Calculated properties

the cadmium iridium chloride CdIrCl6 (C2, #5) was studied in r2SCAN+rVV10, where its average Bader charge of Cd equals 1.20 e, its average Bader charge of Ir equals 1.23 e and its average Bader charge of Cl equals -0.41 e.

C7H13Cl2Mo2NO6 (P-1, #2) was studied in r2SCAN+rVV10, where its average Bader charge of N equals -1.36 e, its average Bader charge of H equals 0.16 e, its average Bader charge of Mo equals 2.38 e, its average Bader charge of C equals 0.27 e, its average Bader charge of O equals -1.03 e and its average Bader charge of Cl equals -0.63 e.

Within r2SCAN, MgTi5Pd6 (Immm) is found to have an average Bader charge of Mg of 1.58 e, an average Bader charge of Ti of 1.29 e and an average Bader charge of Pd of -1.34 e.

the Ce-Pd-Sn compound CePdSn (Pnma, #62) was studied in r2SCAN, where its average Bader charge of Ce equals 1.47 e, its average Bader charge of Pd equals -1.08 e and its average Bader charge of Sn equals -0.39 e.